First-principles data

r²SCAN run on Sn2TiO4 (P4_2/mbc, #135), palladium substitutional on tin, substituted fraction x = 1/8 (remark: doubtful) finished: energy of substitution = 2.3 eV
SevenNet-l3i5 (machine-learned potential) run on WMo3Se6Te2 (Cm, #8), arsenic substitutional on selenium (site 1 of 3), substituted fraction x = 1/12 (remark: doubtful: it includes the strain energy of another functional's geometry) finished: energy of substitution = 0.9 eV
r²SCAN run on Nb3Ga2C (P4132), W substituting for Nb, 1 in 12 finished: energy of substitution = 1.2 eV
HSE run on In2GaTe2Se (C2), S substituting for Se, 1 in 5 finished: energy of substitution = 0.2 eV
MACE-MPA-0 (machine-learned potential) run on Mn2Ga5 (P4/mbm, #127), titanium substitutional on manganese, substituted fraction x = 1/12 finished: energy of substitution = -0.7 eV
HSE run on Sc4N2Te3 (Pnma), Y substituting for Sc (9-fold site), 1 in 16 (remark: doubtful: it includes the strain energy of another functional's geometry) finished: energy of substitution = -0.1 eV
BEEF-vdW run on Sr2Pd4Zn5 (Fmmm, #69), magnesium substitutional on zinc (site 3 of 3), substituted fraction x = 1/15 (remark: doubtful: it includes the strain energy of another functional's geometry) finished: energy of substitution = 0.2 eV
HSE run on K2Ti2O5 (C2/m, #12), sulfur substitutional on oxygen (next to 1 Ti), substituted fraction x = 1/20 finished: energy of substitution = 2.4 eV